Calculated properties

Crystal; Case; Functional; Remark; Ground-state QTAIM charge of C [e]; Final-state partial charge on C from Bader analysis, including the charge of the core hole [e]; Bader electron gain ΔN of the adsorbate in response to core ionization (overestimates the transferred charge); Initial-state ΔBE(C 1s) range across like atoms (max − min) [eV]
α-cristobalite SiO2(101) with 4.9 single silanols per nm²; "C atom (in C2H6ClSi; bonded to 3 H and Si; one of 2 alike) of the adsorbed product of the step O-H* + SiMe3Cl → O-SiMe2Cl* + CH4, coverage 0.61 per nm²"; r²SCAN on r²SCAN+rVV10 geometries; the product may have lower forms; -0.81; -1.45; 0.08; 0.15